Computed values

tetragonal FeCoNi3 (I4mm), (110) surface, 6.9 Å thin film | HISS (remark: doubtful: the cells may be in different spin or electronic states, so their differences needn't come from the stated change) | work function: 4.09 eV
monoclinic Au5Cu2 (C2/c), (001) surface, 10.9 Å thin film | TM (remark: doubtful: the cells may differ in a second way, such as a distortion that only some of them made, so their differences needn't come from the stated change) | work function: 4.97 eV
hexagonal Sc3AgAl3Ge2 (P-62m), (10-10) surface, 5.8 Å thin film | DFT-LDA | work function: 3.52 eV
LaSb2 (P4/nmm), (100) surface, 9.0 Å film | N12 | work function: 2.70 eV
tetragonal TiWCu (P4/nmm), (100) surface, 6.3 Å thin film | r²SCAN+D3(BJ) | work function: 3.98 eV
Sr2PdGa10 (I4/mmm), (101) surface, 4.3 Å film | SG4 | work function: 3.75 eV
rhombohedral Co5Cu2 (R-3m), (11-20) surface, 4.9 Å thin film | r²SCAN+rVV10 | work function: 4.56 eV
hexagonal MgCuSb (P63mc), (10-10) surface, 15.0 Å thin film | r²SCAN+SOC | work function: 4.42 eV
tetragonal Ni4CuAl3 (P4/mmm), (110) surface, 10.2 Å thin film | mBEEF | work function: 4.91 eV
orthorhombic AuCuZn2 (Pmmn), (100) surface, 8.8 Å thin film | DFT (PBEsol) | work function: 4.81 eV
VNi3, (10-10)-oriented film, about 8 Å thick, with palladium in place of the outermost nickel | DFT (PBEsol) | work function: 5.03 eV
cubic TiCo2Si (Fm-3m), (110) surface, 6.0 Å thin film | DFT (PBEsol) | work function: 4.42 eV
TiW4 (I4/m), (100) surface, 10.6 Å film | r²SCAN+SOC | work function: 4.41 eV
SrGe2 (R-3m), (11-20) surface, 4.1 Å film | PBEsol+D3(BJ) | work function: 2.92 eV
BaAuGe, (11-20) film, about 9 Å thick (on the ordered crystal's own axes), with La for the outermost Ba | DFT (PBEsol) | work function: 3.72 eV
monoclinic Pd8As2P (C2/m), (100) surface, 20.2 Å thin film | r2SCAN meta-GGA | work function: 4.80 eV
hexagonal Ti4BiN2S (P-6m2), (11-20) surface, 4.8 Å thin film | r²SCAN+SOC | work function: 3.78 eV
cubic CaPtGe (P213), (001) surface, 6.4 Å thin film | DFT (PBEsol) | work function: 3.87 eV
WMoS2Se2, Sb substituting for Se (next to 2 Mo and 1 W) in a sheet, 1 in 12 | r2SCAN meta-GGA (remark: doubtful) | work function: 6.03 eV
tetragonal CaZn2Sn2 (I4/mmm), (100) surface, 9.0 Å thin film | r2SCAN meta-GGA | work function: 3.92 eV
TiTaIr2 (P4/mmm), (110) surface, 4.1 Å film | HSE06 hybrid DFT | work function: 4.40 eV
orthorhombic ZrPdIn2 (Cmcm), (001) surface, 10.4 Å thin film | HSE06 hybrid DFT | work function: 4.10 eV
Tc2P3, (100) film, about 10 Å thick, with As for the outermost P | SCAN+rVV10 | work function: 5.01 eV
Zr2AsN, (110) film, about 8 Å thick ({100} on the underlying cubic axes) | r2SCAN meta-GGA | work function: 3.44 eV